DFT results

TiMoN2 in R-3m by DFT-r2SCAN → V/N 9.8 Å3/atom
AgCr$_{4}$MnSe$_{8}$ in F$\bar{4}$3m by sX-LDA → computed energy band gap 0.00 eV
Ti3MoAl2 in P4/mmm by PET-OMat-S (machine-learned potential) → formation energy per atom -0.35 eV atom⁻¹
CdSbSe$_{2}$Cl in C2/m by MACE-MPA-0 (machine-learned potential) → formation energy per atom -0.60 eV atom⁻¹
Ga$_{4}$In$_{4}$P$_{5}$As$_{3}$ in Pmm2 by PET-OMat-S (machine-learned potential) → V/N 24.7 Å3/atom
MnFe$_{2}$PdCo$_{2}$ in P4mm by DFT-PBEsol (remark: doubtful: it relaxed to a cell whose proportions differ from the given one's by over 8%) → V/N 12.0 Å3/atom
rhombohedral perovskite LaNiO$_{3}$ by PBEsol+DMFT → largest lasting magnetic moment of any d shell in the paramagnetic regime 0.541 Bohr magnetons, maximum short-time (τ = 0) d-shell moment 1.343 Bohr magnetons, mass enhancement factor 2.617
InSnTe$_{2}$ in P4/mmm by SCAN → density of electronic states g(E) within roughly 0.2 eV on either side of the Fermi level 0.409 states/eV per atom, average band velocity magnitude at E$_{F}$ 6.174 10⁵ m/s
Zr$_{2}$Pt$_{2}$GaAl in P$\bar{6}$m2 by PET-OMat-S (machine-learned potential) → V/N 17.4 Å3/atom
magnesium indium selenide in I422, 4 GPa by DFT-PBEsol → V/N 23.3 Å3/atom
Pd5Cu3 in P4/mmm, +2.25% shear strain between [100] and [001] by rVV10 → density of electronic states g(E) within roughly 0.2 eV on either side of the Fermi level 1.091 states/eV per atom
Mo$_{2}$AuSe$_{4}$ in Fd$\bar{3}$m, same cell size and shape as Cr$_{2}$AuSe$_{4}$ by r2SCAN+rVV10 → magnetic moment per atom 0.70 Bohr magnetons per atom
C$_{2}$H$_{8}$CdI$_{2}$N$_{4}$Se$_{2}$ in P2$_{1}$/c, same cell size and shape as C$_{2}$H$_{8}$CdI$_{2}$N$_{4}$S$_{2}$ by PBEsol+D3(BJ) → computed energy band gap 2.87 eV
C$_{10}$H$_{6}$Cl$_{6}$N$_{2}$O$_{2}$ in P$\bar{1}$ by GW (G0W0@r2SCAN) → computed lowest direct bandgap 5.003 eV
SrAu$_{4}$Bi$_{4}$ in I4/m by DFT-HSE06 → density of electronic states g(E) within roughly 0.2 eV on either side of the Fermi level 0.290 states/eV per atom
YCo2P2 in I4/mmm by PET-OMat-S (machine-learned potential) → elastic stiffness coefficient c$_{44}$ 108.3 GPa, isotropic Poisson ratio (VRH) 0.238, speed of sound (longitudinal, polycrystalline) 6.582 km/s, polycrystalline shear wave velocity 3.860 km/s, Debye temperature derived from elastic moduli 530.8 K
PbCd$_{2}$ZnSe$_{4}$ in P1 by DFT-PBEsol → V/N 27.0 Å3/atom
CsRbMg2Bi2 in P4mm by DFT-PBEsol → lattice parameter a 4.966 Å, unit-cell edge length c 8.860 Å, mass per unit volume 5.206 g/cm^3, average nearest-neighbor distance 3.258 Å
LiMgIr$_{8}$Zn$_{2}$Ga$_{4}$ in I4/mmm by MACE-MPA-0 (machine-learned potential) → lowest optical phonon frequency at Γ (imaginary shown as negative) 73.86 cm^-1
NaAgMnH$_{6}$ in F$\bar{4}$3m by DFT-PBEsol (remark: doubtful) → conduction-band effective mass 1.06 m₀
Ba$_{6}$Ni$_{5}$O$_{15}$ in R32 by DFT-PBEsol → magnetic moment per atom 0.08 Bohr magnetons per atom
Cu$_{2}$MnZrS$_{4}$ in Fmm2 by DFT-HSE06 → formation energy per atom -1.02 eV atom⁻¹
Fe$_{2}$Ni in Immm, biaxial ε$_{∥}$ = -1%, (010) plane by PBEsol+DMFT → largest lasting magnetic moment of any d shell in the paramagnetic regime 1.542 Bohr magnetons, maximum short-time (τ = 0) d-shell moment 2.280 Bohr magnetons, mass enhancement factor 3.224
CaZn$_{2}$O$_{3}$ in Immm by MGGAC → conduction-band effective mass 0.31 m₀
Ta2MnS2Se4 in P3m1, spins ferromagnetic by DFT-HSE06 → magnetic moment per atom 0.52 Bohr magnetons per atom
Li7Nb12N24 in P-1, on the lattice of Li7Nb12O24 by DFT-PBEsol → Debye temperature derived from elastic moduli 414.9 K
PInO$_{3}$ in Pnma by GAM → formation energy per atom -1.45 eV atom⁻¹
Hf$_{2}$Co$_{2}$Au in P4/mbm by DFT-HSE06 → computed energy band gap 0.00 eV
Ca2In in Cmc21 by DFT-r2SCAN (remark: doubtful) → density of electronic states g(E) within roughly 0.2 eV on either side of the Fermi level 0.418 states/eV per atom
V$_{2}$OH$_{2}$F$_{2}$ in C2/c, [010], [001] shear strain component = +1.2% by DFT-PBEsol (remark: doubtful) → directionally averaged hole effective mass (harmonic mean) 4.634 m₀
NaLiTiTeO6 in R3 by SevenNet-l3i5 (machine-learned potential) → V/N 12.5 Å3/atom
tetragonal H4 Mn1 Rb2 in I4/mmm, constrained to the Rb2MgH4 lattice by BEEF-vdW → magnetic moment per atom 0.71 Bohr magnetons per atom